DFT results

Task: estimate the HSE06 hybrid DFT result for the neutral F self-interstitial in F6 K1 Pd1 Rb2 [I4/m] (simulation box of 30 atoms).
Answer: DOS near EF (about ±0.4 eV) 0.268 states/eV per atom

Task: estimate the DFT (PBEsol) result for a neutral vacant Sn site in Sn2 Ti1 V5 [P-4m2] (32-atom simulation cell, with respect to the elemental phases).
Answer: E_f 3.59 eV

Q: What does r2SCAN meta-GGA give for Sc2Ni3Ge2 [Cm]?
A: The cell parameter a is 7.225 angstrom, the cell length b is 4.148 angstrom, the length of lattice vector c is 7.313 angstrom, the crystallographic density Dx is 6.606 g/cm^3, the avg. NN distance rNN is 2.503 angstrom and the mean interatomic distance between germanium and its 7 nearest neighbouring atoms is 2.605 angstrom.

Task: estimate the MACE-MPA-0 (machine-learned potential) result for Mn replacing Cr in Cr1 Rh2 Sb1 [I4/mmm] (on 1 of 8 sublattice sites).
Answer: substitutional energy -0.48 eV